MgAgAu6 (space group P-6m2) was studied in DFT (r2SCAN), where its Ag 4d partial density of states at the Fermi level per eV per Ag atom equals 0.045 and its Au 5d partial density of states at the Fermi level per eV per Au atom equals 0.094.
Within DFT (r2SCAN), Li2In (space group Cmcm) is found to have an In 5s partial density of states at the Fermi level per eV per In atom of 0.035 and an In 5p partial density of states at the Fermi level per eV per In atom of 0.59.
Within DFT (r2SCAN), La2Pd3PtSn4 (space group P-4m2) is found to have a La 5d partial density of states at the Fermi level per eV per La atom of 0.86, a La 4f partial density of states at the Fermi level per eV per La atom of 0.10, a Pd 4d partial density of states at the Fermi level per eV per Pd atom of 0.25, a Pt 5d partial density of states at the Fermi level per eV per Pt atom of 0.39, a Sn 5s partial density of states at the Fermi level per eV per Sn atom of 0.053 and a Sn 5p partial density of states at the Fermi level per eV per Sn atom of 0.45.
Within DFT (r2SCAN), FeCoRhGa (space group F-43m) is found to have a Fe 3d partial density of states at the Fermi level per eV per Fe atom of 0.052, a Co 3d partial density of states at the Fermi level per eV per Co atom of 0.12, a Rh 4d partial density of states at the Fermi level per eV per Rh atom of 0.23, a Ga 4s partial density of states at the Fermi level per eV per Ga atom of 0.027 and a Ga 4p partial density of states at the Fermi level per eV per Ga atom of 0.21.
Within DFT (r2SCAN), Ti4NiBi2 (space group I4/mcm) is found to have a Ti 3d partial density of states at the Fermi level per eV per Ti atom of 0.58, a Ni 3d partial density of states at the Fermi level per eV per Ni atom of 0.28, a Bi 6s partial density of states at the Fermi level per eV per Bi atom of 0.004 and a Bi 6p partial density of states at the Fermi level per eV per Bi atom of 0.057.
Within DFT (r2SCAN), LaPd2P2 (space group I4/mmm) is found to have a La 5d partial density of states at the Fermi level per eV per La atom of 0.29, a La 4f partial density of states at the Fermi level per eV per La atom of 0.087, a Pd 4d partial density of states at the Fermi level per eV per Pd atom of 0.22 and a P 3p partial density of states at the Fermi level per eV per P atom of 0.24.
Within DFT (r2SCAN), MgInF6 (space group Fm-3m) is found to have an In 5s partial density of states at the Fermi level per eV per In atom of 0.00, an In 5p partial density of states at the Fermi level per eV per In atom of 0.012 and a F 2p partial density of states at the Fermi level per eV per F atom of 1.06.
Sr2Au15In2 (space group R-3m) was studied in DFT (r2SCAN), where its Sr 4d partial density of states at the Fermi level per eV per Sr atom equals 0.38, its Au 5d partial density of states at the Fermi level per eV per Au atom equals 0.11, its In 5s partial density of states at the Fermi level per eV per In atom equals 0.072 and its In 5p partial density of states at the Fermi level per eV per In atom equals 0.85.